When a self-supporting (001)-cut sheet of tetragonal anatase (I41/amd) TiO2 made up of 6 layers of cations ((2×2) surface cell of 57 Å², 8 H2O adsorbed per side) is calculated with r2SCAN on r2SCAN+rVV10 geometries (remark: not checked against measurements; these methods wrongly put other TiO2 phases below rutile), the 0 K formation energy E_f relative to bulk rutile (P42/mnm) and H2O(g) is -289.6 meV per cation and the bulk energy of the corresponding polymorph with respect to rutile (P42/mnm) is -42.5 meV per cation.
When a substrate-free GeO2 film (tetragonal rutile, P42/mnm) with (110) orientation and 4 layers of cations ((2×1) surface cell of 36 Å², 4 H2O adsorbed per side) is calculated with one-shot HSE06 on r2SCAN+rVV10 orbitals and geometries (remark: not checked against measurements), the 0 K formation energy E_f relative to bulk rutile (P42/mnm) and H2O(g) is -158.4 meV per cation.